Computed values

| Compound | Space group | Case | Functional | Result |
|---|---|---|---|---|
| CuZn2GaTe4 | No. 121 | - | AMSET without the carriers' screening of phonons (r2SCAN's bands fitted to HSE06's, with spin-orbit coupling) | AMSET-predicted Seebeck coefficient α at 600 K for 10¹⁹ cm⁻³ electron doping -296 μV K⁻¹; electron POP scattering rate at 600 K (undoped crystal) 46.5 per ps; polar optical phonon (POP) fraction of intrinsic electron scattering at 600 K 84 %; electrical conductivity at an electron concentration of 10¹⁹ cm⁻³ and 600 K (AMSET) 126 S/cm |
| HgZn3Te4 | I-42m | temperature: 600, bands: hse06, carriers: electrons, doping: 19 | AMSET without the carriers' screening of phonons (r2SCAN's bands fitted to HSE06's, with spin-orbit coupling) | AMSET-predicted Seebeck coefficient α at 600 K for 10¹⁹ cm⁻³ electron doping -129 μV K⁻¹ |
| CuCdAlTe3 | C2221 | temperature: 600, bands: hse06, carriers: electrons, doping: 19 | AMSET without the carriers' screening of phonons (r2SCAN's bands fitted to HSE06's, with spin-orbit coupling) | AMSET-predicted Seebeck coefficient α at 600 K for 10¹⁹ cm⁻³ electron doping -153 μV K⁻¹; peak n-type thermoelectric power factor S²σ at 600 K along the most favorable axis, from AMSET 7.0 μW/(cm K²); best-to-worst-axis S²σ ratio at 600 K from AMSET, at the electron concentration that maximizes the best-axis S²σ 1.2 |
| Cu2BeSiTe4 | I-42m | - | AMSET without the carriers' screening of phonons (r2SCAN's bands fitted to HSE06's, with spin-orbit coupling) | AMSET-predicted Seebeck coefficient α at 600 K for 10¹⁹ cm⁻³ electron doping -286 μV K⁻¹; electron POP scattering rate at 600 K (undoped crystal) 18.9 per ps; polar optical phonon (POP) fraction of intrinsic electron scattering at 600 K 80 %; electrical conductivity at an electron concentration of 10¹⁹ cm⁻³ and 600 K (AMSET) 204 S/cm |